crystal	space group	case	functional	remark	result
MgAgAs-type ErPtSb	-	-	DFT-HSE06	-	density of states within about 0.4 eV of the Fermi level 0.013 states/eV per atom; largest spin moment on one atom 3.018 μB
Y2IrRh3Ge4	No. 21	-	r²SCAN+rVV10	-	density of states within about 0.4 eV of the Fermi level 0.426 states/eV per atom
TaWN	No. 157	-	DFT-r2SCAN	-	density of states within about 0.4 eV of the Fermi level 0.434 states/eV per atom
TaRh2Zn	I4/mmm	Cu substituting for Zn, 1 in 8	r²SCAN+SOC	-	density of states within about 0.4 eV of the Fermi level 0.309 states/eV per atom
HfTiZr2Co2Si4	No. 21	-	DFT-PBEsol	doubtful: it relaxed to a cell whose proportions differ from the given one's by over 8%	density of states within about 0.4 eV of the Fermi level 0.833 states/eV per atom; spin polarisation near the Fermi level 13.68 %; shear modulus (Hill average) 47.07 GPa; Young's modulus (Hill average) 128.1 GPa; highest zone-centre vibration of the computed cell 513.2 cm⁻¹; largest spin moment on one atom 0.710 μB
YSb4Te7	No. 164	Mn-for-Sb substitution (MnSb) (6-fold site), 1 in 12	HSE06+D3(BJ)	-	density of states within about 0.4 eV of the Fermi level 0.326 states/eV per atom; spin polarisation near the Fermi level 0.67 %; net spin moment of the cell 5.035 μB; largest spin moment on one atom 4.588 μB
NbMoSe3Te	No. 164	As-for-Se substitution (AsSe) (site 3 of 3), 1 in 18	r²SCAN+rVV10	-	density of states within about 0.4 eV of the Fermi level 0.532 states/eV per atom
ScCoSn4	No. 69	Rh-for-Co substitution (RhCo), 1 in 4	DFT-PBEsol	-	density of states within about 0.4 eV of the Fermi level 0.524 states/eV per atom
Ru2PtAl3	No. 65	neutral Al vacancy (VAl) (14-fold site), 24-atom cell	DFT-PBEsol	-	density of states within about 0.4 eV of the Fermi level 0.645 states/eV per atom
Mo3VS6Se2	No. 44	As-for-Se substitution (As_{Se}), 1 in 4	HSE06+D3(BJ)	-	density of states within about 0.4 eV of the Fermi level 0.290 states/eV per atom
Mg4IrRhSn2	No. 187	-	r²SCAN+SOC	-	density of states within about 0.4 eV of the Fermi level 0.381 states/eV per atom
Sc4Ni3Sn	C2/m	-	HSEsol+SOC	-	density of states within about 0.4 eV of the Fermi level 0.490 states/eV per atom
Ti5Si3N	P63/mcm	neutral N-on-Si antisite, 36-atom cell	DFT-HSE06	-	density of states within about 0.4 eV of the Fermi level 0.350 states/eV per atom
UOs3B2	No. 191	Ir-for-Os substitution (IrOs), 11.1% Ir	DFT-HSE06	-	density of states within about 0.4 eV of the Fermi level 0.312 states/eV per atom; spin polarisation near the Fermi level 24.17 %; net spin moment of the cell 3.763 μB; largest spin moment on one atom 1.780 μB
2H-tantalum(IV) sulfide	No. 194	Zr-for-Ta substitution (ZrTa), 1 in 8	TASK	doubtful: the cells may differ in a second way, such as a distortion that only some of them made, so their differences needn't come from the stated change	density of states within about 0.4 eV of the Fermi level 0.457 states/eV per atom
Y4SnBi2	No. 122	In-for-Sn substitution (InSn), 1 in 4	r²SCAN+SOC	-	density of states within about 0.4 eV of the Fermi level 0.848 states/eV per atom
TiPtTe4	No. 164	Al-for-Pt substitution (AlPt), 1 in 4	HSE06+D3(BJ)	-	density of states within about 0.4 eV of the Fermi level 0.254 states/eV per atom
Y5Al3C4	No. 127	-	DFT-r2SCAN	-	density of states within about 0.4 eV of the Fermi level 0.282 states/eV per atom
La3Y2Sn3	No. 193	-	DFT-PBEsol	-	density of states within about 0.4 eV of the Fermi level 1.020 states/eV per atom
TiAl5	No. 65	neutral interstitial H (H_{i}), 36-atom cell	HISS	-	density of states within about 0.4 eV of the Fermi level 0.438 states/eV per atom
Bi2O2Te (bismuth oxytelluride)	No. 139	Co-for-Bi substitution (CoBi), 1 in 10	DFT-PBEsol	-	density of states within about 0.4 eV of the Fermi level 0.270 states/eV per atom; spin polarisation near the Fermi level -23.87 %; net spin moment of the cell 3.126 μB; largest spin moment on one atom 2.419 μB
yuanjiangite (AuSn)	-	Si-for-Sn substitution (SiSn), 6.25% Si	DFT-r2SCAN	-	density of states within about 0.4 eV of the Fermi level 0.307 states/eV per atom
Ag4SnBi	F-43m	In substituting for Bi, 1 in 4	DFT-HSE06	-	density of states within about 0.4 eV of the Fermi level 0.290 states/eV per atom
MnCo2Ge	No. 225	Ir-for-Mn substitution (IrMn), 25% Ir	WC	-	density of states within about 0.4 eV of the Fermi level 0.602 states/eV per atom; spin polarisation near the Fermi level 3.60 %; net spin moment of the cell 18.43 μB; largest spin moment on one atom 2.983 μB
Sc3GaN	No. 221	neutral N-on-Ga antisite defect (NGa), 35-atom cell	DFT-r2SCAN	-	density of states within about 0.4 eV of the Fermi level 0.542 states/eV per atom
AgCu2MnSe4	No. 121	-	DFT (LDA)	-	density of states within about 0.4 eV of the Fermi level 0.527 states/eV per atom; spin polarisation near the Fermi level 46.76 %; largest spin moment on one atom 3.030 μB
Mg9AlPd4Cu2	No. 1	far pair	DFT-HSE06	-	density of states within about 0.4 eV of the Fermi level 0.292 states/eV per atom
NbSn3S8	No. 10	-	rVV10	-	density of states within about 0.4 eV of the Fermi level 0.251 states/eV per atom; shear modulus (Hill average) 20.43 GPa; Young's modulus (Hill average) 51.59 GPa; Poisson's ratio (Hill average) 0.263
Sn2Ge9Si5	No. 8	Ga-for-Ge substitution (GaGe) (site 2 of 9), 1 in 27	DFT-HSE06	-	density of states within about 0.4 eV of the Fermi level 0.051 states/eV per atom
Sc2C	P-3m1	B substituting for C, 1 in 9	HSE12	-	density of states within about 0.4 eV of the Fermi level 0.448 states/eV per atom
Ag2Au7Cu	Pm	-	DFT-r2SCAN	-	density of states within about 0.4 eV of the Fermi level 0.258 states/eV per atom
Y3Ru2Al9	No. 71	neutral Al-on-Y antisite defect (AlY) (17-fold site), 28-atom cell	DFT-PBEsol	doubtful: the average over energy may be far from the value at the Fermi level itself, and can even change the other way	density of states within about 0.4 eV of the Fermi level 0.395 states/eV per atom